First-principles data

VSiW in I4mm, no. 107 by hybrid DFT (HSE06) => elastic constant C13 191.7 GPa, elastic constant C33 431.3 GPa, elastic constant C44 92.49 GPa, Poisson's ratio (Hill average) 0.319, longitudinal speed of sound in a polycrystal 5.989 km/s, transverse speed of sound in a polycrystal 3.090 km/s
CuMgP in P4/nmm, no. 129 by DFT (r2SCAN) => elastic constant C13 80.16 GPa, elastic constant C33 175.0 GPa, elastic constant C44 66.28 GPa, Poisson's ratio (Hill average) 0.295, longitudinal speed of sound in a polycrystal 6.224 km/s, transverse speed of sound in a polycrystal 3.359 km/s
In2RbClBr2 in I4/mmm, no. 139 by DFT (PBEsol) => elastic constant C13 7.25 GPa, elastic constant C33 41.56 GPa, elastic constant C44 2.24 GPa, Poisson's ratio (Hill average) 0.352
WPtCu in I4mm by DFT (PBEsol) => elastic constant C13 198.2 GPa, elastic constant C33 322.3 GPa, elastic constant C44 158.3 GPa, Drude plasma energy (mean over directions) 5.280 eV, Drude plasma energy (in the basal plane) 5.779 eV, resistivity times mean free path, ρλ (mean over directions) 11.00 10⁻¹⁶ Ω m²
Nb2RuAg in P4/mmm by hybrid DFT (HSE06) => elastic constant C13 166.8 GPa, elastic constant C33 322.2 GPa, elastic constant C44 118.5 GPa, Poisson's ratio (Hill average) 0.336, longitudinal speed of sound in a polycrystal 5.556 km/s, transverse speed of sound in a polycrystal 2.761 km/s
Ga4PAs2Sb in P-4m2, no. 115 by DFT (r2SCAN) => elastic constant C13 48.51 GPa, elastic constant C33 114.9 GPa, elastic constant C44 54.32 GPa, Poisson's ratio (Hill average) 0.236, Vickers hardness (empirical estimate) 6.766 GPa, longitudinal speed of sound in a polycrystal 5.025 km/s
Mo2W2S7Se in P3m1, no. 156 by rVV10 => elastic constant C13 13.06 GPa, elastic constant C33 56.95 GPa, elastic constant C44 14.00 GPa, Poisson's ratio (Hill average) 0.238
Al2InFe3 in P4/mmm, no. 123 by DFT (PBEsol) => elastic constant C13 84.55 GPa, elastic constant C33 141.2 GPa, elastic constant C44 99.56 GPa, largest spin moment on one atom 2.013 μB, Poisson's ratio (Hill average) 0.254, longitudinal speed of sound in a polycrystal 5.473 km/s
SnCuZr2 in P4/mmm, no. 123 by HSE12s => elastic constant C13 96.94 GPa, elastic constant C33 151.0 GPa, elastic constant C44 83.44 GPa, Poisson's ratio (Hill average) 0.333, longitudinal speed of sound in a polycrystal 4.627 km/s, transverse speed of sound in a polycrystal 2.313 km/s
Bi2Pb3Te6 in R-3m, no. 166 by DFT (LDA) => elastic constant C13 31.99 GPa, elastic constant C33 59.16 GPa, elastic constant C44 41.47 GPa, Poisson's ratio (Hill average) 0.242
Sr2SBr2 in R-3m, no. 166 by vdW-DF-cx => elastic constant C13 9.55 GPa, elastic constant C33 20.80 GPa, elastic constant C44 7.51 GPa, Poisson's ratio (Hill average) 0.251
PdRh2Ti in P4/mmm, no. 123 by hybrid DFT (HSE06) => elastic constant C13 183.2 GPa, elastic constant C33 365.9 GPa, elastic constant C44 162.3 GPa, Poisson's ratio (Hill average) 0.272, longitudinal speed of sound in a polycrystal 6.241 km/s, transverse speed of sound in a polycrystal 3.493 km/s
Li2CaSiS4 in I-42m by DFT (PBEsol) => elastic constant C13 36.14 GPa, elastic constant C33 59.44 GPa, elastic constant C44 26.98 GPa, Poisson's ratio (Hill average) 0.285, longitudinal speed of sound in a polycrystal 5.833 km/s, transverse speed of sound in a polycrystal 3.198 km/s
Al4GaAs3Sb2 in R3m, no. 160 by DFT (PBEsol) => elastic constant C13 32.84 GPa, elastic constant C33 124.5 GPa, elastic constant C44 30.61 GPa, Poisson's ratio (Hill average) 0.265, Vickers hardness (empirical estimate) 5.294 GPa, longitudinal speed of sound in a polycrystal 5.072 km/s
SnSc2MgN4 in I-42m, no. 121 by DFT (PBEsol) => elastic constant C13 118.6 GPa, elastic constant C33 169.3 GPa, elastic constant C44 67.97 GPa, Poisson's ratio (Hill average) 0.346, longitudinal speed of sound in a polycrystal 6.809 km/s, transverse speed of sound in a polycrystal 3.306 km/s
BaMgCu2 in R-3m by DFT (PBEsol) => elastic constant C13 18.57 GPa, elastic constant C33 57.08 GPa, elastic constant C44 11.95 GPa, Drude plasma energy (mean over directions) 4.723 eV, Drude plasma energy (in the basal plane) 5.289 eV, Drude plasma energy (along c) 3.312 eV
ZnAuZr2 in I4/mmm, no. 139 by DFT (PBEsol) => elastic constant C13 114.8 GPa, elastic constant C33 197.2 GPa, elastic constant C44 79.04 GPa, Drude plasma energy (along c) 5.013 eV, resistivity times mean free path, ρλ (mean over directions) 7.786 10⁻¹⁶ Ω m², resistivity times mean free path, ρλ (in the basal plane) 6.640 10⁻¹⁶ Ω m²
Mg4CdTe5 in R3m by DFT (PBEsol) => elastic constant C13 25.98 GPa, elastic constant C33 59.39 GPa, elastic constant C44 10.46 GPa, Poisson's ratio (Hill average) 0.354, longitudinal speed of sound in a polycrystal 3.574 km/s, transverse speed of sound in a polycrystal 1.698 km/s
TlRbSe in R3m, no. 160 by DFT (LDA) => elastic constant C13 18.25 GPa, elastic constant C33 31.63 GPa, elastic constant C44 13.95 GPa, Poisson's ratio (Hill average) 0.315, longitudinal speed of sound in a polycrystal 2.327 km/s, transverse speed of sound in a polycrystal 1.209 km/s
BVO4 in I41/amd, no. 141 by DFT (PBEsol) => elastic constant C13 171.0 GPa, elastic constant C33 662.1 GPa, elastic constant C44 183.3 GPa, Poisson's ratio (Hill average) 0.236, longitudinal speed of sound in a polycrystal 10.73 km/s, transverse speed of sound in a polycrystal 6.306 km/s
Zn2NaKP2 in P-3m1, no. 164 by DFT (PBEsol) => elastic constant C13 12.75 GPa, elastic constant C33 45.13 GPa, elastic constant C44 18.03 GPa, Poisson's ratio (Hill average) 0.218, longitudinal speed of sound in a polycrystal 5.044 km/s, transverse speed of sound in a polycrystal 3.027 km/s
NiRu2Ti in P4/mmm, no. 123 by DFT (PBEsol) => elastic constant C13 216.7 GPa, elastic constant C33 316.6 GPa, elastic constant C44 165.9 GPa, Poisson's ratio (Hill average) 0.304, longitudinal speed of sound in a polycrystal 6.423 km/s, transverse speed of sound in a polycrystal 3.408 km/s
MgPd2Ga in P4/mmm by hybrid DFT (HSE06) => elastic constant C13 120.3 GPa, elastic constant C33 134.4 GPa, elastic constant C44 61.31 GPa, Poisson's ratio (Hill average) 0.384, longitudinal speed of sound in a polycrystal 4.466 km/s, transverse speed of sound in a polycrystal 1.938 km/s
BaPdAgGa in R3m by DFT (PBEsol) => elastic constant C13 30.61 GPa, elastic constant C33 72.24 GPa, elastic constant C44 13.47 GPa, Poisson's ratio (Hill average) 0.334, longitudinal speed of sound in a polycrystal 3.344 km/s, transverse speed of sound in a polycrystal 1.669 km/s
Li2Sc2Sr3O5Se2 in I4/mmm, no. 139 by DFT (PBEsol) => elastic constant C13 42.58 GPa, elastic constant C33 92.62 GPa, elastic constant C44 47.75 GPa, Poisson's ratio (Hill average) 0.243, longitudinal speed of sound in a polycrystal 5.655 km/s, transverse speed of sound in a polycrystal 3.295 km/s
TaScMg in P3m1, no. 156 by DFT (PBEsol) => elastic constant C13 30.22 GPa, elastic constant C33 179.4 GPa, elastic constant C44 32.36 GPa, Drude plasma energy (mean over directions) 2.902 eV, Drude plasma energy (in the basal plane) 3.409 eV, Drude plasma energy (along c) 1.423 eV
CsBrCl2 in R-3m, no. 166 by DFT (LDA) => elastic constant C13 5.33 GPa, elastic constant C33 65.17 GPa, elastic constant C44 6.07 GPa, Poisson's ratio (Hill average) 0.299, longitudinal speed of sound in a polycrystal 2.965 km/s, transverse speed of sound in a polycrystal 1.587 km/s
PbNaSeI in R3m, no. 160 by DFT (PBEsol) => elastic constant C13 19.79 GPa, elastic constant C33 39.07 GPa, elastic constant C44 17.25 GPa, Poisson's ratio (Hill average) 0.286, longitudinal speed of sound in a polycrystal 2.804 km/s, transverse speed of sound in a polycrystal 1.536 km/s
LuLiSTe in R-3m by DFT (PBEsol) => elastic constant C13 35.25 GPa, elastic constant C33 79.88 GPa, elastic constant C44 28.63 GPa, Poisson's ratio (Hill average) 0.329, longitudinal speed of sound in a polycrystal 3.566 km/s, transverse speed of sound in a polycrystal 1.798 km/s
LiK2Sb in R3m, no. 160 by optB88-vdW => elastic constant C13 6.20 GPa, elastic constant C33 15.53 GPa, elastic constant C44 9.07 GPa, Poisson's ratio (Hill average) 0.236, longitudinal speed of sound in a polycrystal 3.105 km/s, transverse speed of sound in a polycrystal 1.825 km/s
Ti2NbSn in P4/mmm by DFT (PBEsol) => elastic constant C13 90.37 GPa, elastic constant C33 217.7 GPa, elastic constant C44 77.15 GPa, Drude plasma energy (mean over directions) 4.018 eV, Drude plasma energy (in the basal plane) 4.178 eV, Drude plasma energy (along c) 3.676 eV
B2Ga2Al3P7 in R3m, no. 160 by DFT (PBEsol) => elastic constant C13 51.88 GPa, elastic constant C33 227.7 GPa, elastic constant C44 49.46 GPa, Poisson's ratio (Hill average) 0.257, Vickers hardness (empirical estimate) 8.492 GPa, longitudinal speed of sound in a polycrystal 7.492 km/s